Simulation summary

BaAg2S2 [#164] | PBE | formation enthalpy: -0.89 eV/atom
PbO (lead(II) oxide), 2D slab, +1% in-plane biaxial strain | LDA | total energy per atom referenced to zero strain: 1.439 meV/atom | avg. in-plane σ2D (tension > 0): 0.584 N/m
Ga2AlN3 [#71] | LDA | V/N: 8.8 Å³ per atom
ordered Hf0.5Zr0.5N [#156] | MS2 (remark: doubtful: it includes the strain energy of another functional's geometry) | total energy with respect to the P-6m2 configuration with 17% unlike-atom pairs: -1.064 meV/atom
Cu5NiSn2 [#38] | PET-OMat-S (machine-learned potential) (remark: without LO-TO splitting) | maximum zone-center phonon frequency (no LO-TO splitting): 223 cm^-1
InAlSb2 [R3m], +6.75% shear strain between [1-100] and [0001] | PBE (remark: doubtful: the gap is so narrow that the bands may be crossed or inverted) | theoretical band gap Eg: 0.13 eV
NiCuAl [I4mm] | PBEsol | formation enthalpy: -0.36 eV/atom
NaLiMg2F6 [Amm2], +2% biaxial strain in the (100) plane | PET-OMat-S (machine-learned potential) | V/N: 11.4 Å³ per atom
half-Heusler ScAuSn, [001] axis strained uniaxially by +3% | HSE06 | theoretical band gap Eg: 0.21 eV
ordered LiTa0.5Nb0.5O3 [#148], -1% (10-10) biaxial strain | HSE06@PBE | theoretical band gap Eg: 4.77 eV
Li2AgSb [#63], +0.8% (001) biaxial strain | LDA (remark: without LO-TO splitting) | maximum zone-center phonon frequency (no LO-TO splitting): 403 cm^-1
AlVO4 (aluminium vanadate) [#113], at p = 8 GPa | PBEsol | lattice constant a: 4.493 angstrom | cell length c: 5.447 angstrom | ρ_calc: 4.286 g/cm³ | ⟨dNN⟩: 1.788 angstrom | shortest Al nearest-neighbour distance: 1.789 angstrom | longest Al bond length in the first coordination shell: 1.789 angstrom
ordered TiW0.5Mo0.5Si2 [#25], +3% (001) biaxial strain | PBEsol | V/N: 14.7 Å³ per atom
MnFe6Co [#123] | PBE | elastic tensor component C13: 154.7 GPa | elastic tensor component C33: 280.5 GPa | elastic tensor component C44: 129.2 GPa | highest spin magnetic moment among all atomic sites: 2.347 μB | Poisson's ratio νH in the Hill approximation: 0.290 | polycrystalline longitudinal elastic wave velocity vl: 6.259 km s⁻¹
Mn2FeNi [#123], +1.5% (100) biaxial strain | MEAM (force field) | total energy per atom referenced to zero strain: 2.512 meV/atom | average of the two in-plane principal stresses (tension taken as positive): 2.157 GPa
Cd2ZnSe3 [#119] | PET-MAD-S 1.6 (machine-learned potential) | G_Hill: 19.70 GPa | polycrystalline Young's modulus (Hill): 52.46 GPa | elastic tensor component C11: 81.83 GPa | elastic tensor component C12: 27.53 GPa | elastic tensor component C13: 44.25 GPa | elastic tensor component C33: 71.01 GPa
Mg2ZnO3 [#194] | PBE0 (remark: doubtful: it includes the strain energy of another functional's geometry) | energy relative to the ordered P-3m1 structure: -2.111 meV/atom
PdSeS [Pca21], -1.5% uniaxial strain along [010] | rev-vdW-DF2 | V/N: 20.0 Å³ per atom
ordered Mg0.75Cd0.125Zn0.125Se [#65] | MACE-MPA-0 (machine-learned potential) | V/N: 21.0 Å³ per atom
cubic barium zirconate | r2SCAN | electron effective mass: 0.51 m_0
Si4C3Ge [#38] | r2SCAN | mean density of states in a window of roughly ±0.2 eV centred on EF: 0.093 states/eV per atom
YMn3Nb3Ge6 [#183], under biaxial strain of +1.6% in the (0001) plane, other dimensions fixed | r2SCAN | mean density of states in a window of roughly ±0.4 eV centred on EF: 0.563 states/eV per atom | spin polarization ratio near the Fermi energy: -10.82 % | highest spin magnetic moment among all atomic sites: 3.026 μB
ordered Ta0.375Nb0.625N [#44], [001] axis strained uniaxially by +2.4% | PBE | lattice constant a: 2.959 angstrom | lattice constant b: 22.26 angstrom | cell length c: 5.281 angstrom | ρ_calc: 10.69 g/cm³ | ⟨dNN⟩: 2.211 angstrom | shortest Nb nearest-neighbour distance: 2.217 angstrom
ordered Zn0.25Cd0.75S [#8], [001] axis strained uniaxially by +3% | AM05 | theoretical minimum direct band gap: 1.254 eV
Co3NiSiGe [#156] | SevenNet-0 (machine-learned potential) | elastic tensor component C44: 34.45 GPa
ZrSiGe2 [P3m1] | r2SCAN | total density of states (TDOS) at EF: 0.122 states/eV per atom
Pb2ScSbO6 (lead scandium antimonate) [#38] | r2SCAN | electron effective mass: 0.52 m_0
HfZr3CN3 [#38], [001] axis strained uniaxially by -1.2% | PBEsol | V/N: 11.8 Å³ per atom
HfZr2N3 [P-3m1], +1% uniaxial strain along [11-20] | PBE | V/N: 12.1 Å³ per atom
Hg3ZnTe4 [P-4m2], -1.2% biaxial strain in the (001) plane | Stillinger-Weber (force field) | total energy per atom referenced to zero strain: 1.657 meV/atom | average of the two in-plane principal stresses (tension taken as positive): -0.688 GPa
ordered Sn0.25Si0.5Ge0.25O2 [#5], [010] axis strained uniaxially by +1.2% | HSE06 | theoretical minimum direct band gap: 5.304 eV
RuCoVSi6 [#107] | PBE | mean density of states in a window of roughly ±0.2 eV centred on EF: 0.409 states/eV per atom